DFT results

## VIr3 (space group I4/mmm), (100) surface, 3.8 Å film
optB88-vdW results
remark: doubtful: it includes the strain energy of another functional's geometry
γ_surf: 3.49 J/m²

## cesium iodide (space group Fm-3m), (001) surface plane, film thickness 15.6 Å
PET-OMat-S (machine-learned potential) results
γ_surf: 0.06 J/m²

## orthorhombic palladium monogermanide, (010) surface plane, film thickness 7.1 Å
optB88-vdW results
remark: doubtful: it includes the strain energy of another functional's geometry
γ_surf: 1.31 J/m²

## CdHg2S3 (space group P3m1), (11-20) surface, 8.5 Å film
AM05 results
remark: doubtful: it includes the strain energy of another functional's geometry
γ_surf: 0.21 J/m²

## AlCu2Ni (space group F-43m), (110) surface plane, film thickness 6.0 Å
DFT (r2SCAN) results
γ_surf: 1.77 J/m²

## Fe2BaS3 (space group Cmcm), (110) surface plane, film thickness 19.8 Å
DFT-PBEsol results
remark: doubtful
γ_surf: 0.41 J/m²

## aluminum niobate (space group Pbcn), (010) surface plane, film thickness 5.6 Å
DFT (r2SCAN) results
γ_surf: 0.85 J/m²

## ordered In0.5Ga0.5N (space group P3m1), (11-20) surface plane, film thickness 6.7 Å
DFT-PBEsol results
γ_surf: 1.40 J/m²

## CoCuSi4 (space group R-3m), (11-20) surface, 7.7 Å film
BLYP results
remark: doubtful: it includes the strain energy of another functional's geometry
γ_surf: 0.53 J/m²

## HfTi2CN2 (space group I4/mmm), (110) surface plane, film thickness 4.4 Å
DFT-PBEsol results
γ_surf: 1.63 J/m²

## IrNiGaBi (space group Pmn21), (100) surface, 5.9 Å film
DFT-PBEsol results
γ_surf: 1.22 J/m²

## Ni2Y2SiTe (space group R3m), (11-20) surface plane, film thickness 4.3 Å
DFT (LDA) results
γ_surf: 1.38 J/m²

## B20 nickel monosilicide, (001) surface plane, film thickness 4.5 Å
optB86b-vdW results
remark: doubtful: it includes the strain energy of another functional's geometry
γ_surf: 1.25 J/m²

## Ni4Fe3 (space group C2/m), (001) surface plane, film thickness 17.4 Å
SevenNet-0 (machine-learned potential) results
γ_surf: 1.46 J/m²

## InBP2 (space group R3m), (11-20) surface plane, film thickness 5.4 Å
DFT (LDA) results
remark: doubtful: it includes the strain energy of another functional's geometry
γ_surf: 0.30 J/m²

## ordered Mg0.25Zn0.75O (space group P3m1), (11-20) surface plane, film thickness 8.1 Å
PBE+D3(BJ) results
remark: doubtful: it includes the strain energy of another functional's geometry
γ_surf: 1.56 J/m²

## CoRuTaTi (space group P4mm), (110) surface plane, film thickness 4.4 Å
PET-OMat-S (machine-learned potential) results
γ_surf: 2.01 J/m²

## PtRb3O2 (space group P4_2/mnm), (100) surface plane, film thickness 9.7 Å
DFT-PBE results
γ_surf: 0.37 J/m²

## BiIn2Ag3O6 (space group C2/m), (010) surface plane, film thickness 15.3 Å
DFT (r2SCAN) results
remark: doubtful: it includes the strain energy of another functional's geometry
γ_surf: 0.92 J/m²

## C16 FeZr2, (101) surface plane, film thickness 8.3 Å
DFT (r2SCAN) results
γ_surf: 1.93 J/m²

## C54 TiGe2 (space group Fddd), (100) surface, 3.8 Å film
optB88-vdW results
remark: doubtful: it includes the strain energy of another functional's geometry
γ_surf: 1.46 J/m²

## orthorhombic lithium indium diselenide, (010) surface plane, film thickness 4.3 Å
MACE-MPA-0+D3(BJ) (machine-learned potential) results
γ_surf: 0.53 J/m²

## wurtzite CdSe (space group P63mc), (11-20) surface, 8.6 Å film
DFT-PBEsol results
γ_surf: 0.30 J/m²

## AgMo (space group P2_1/m), (010) surface plane, film thickness 8.2 Å
DFT-PBE results
remark: doubtful: it includes the strain energy of another functional's geometry
γ_surf: 1.68 J/m²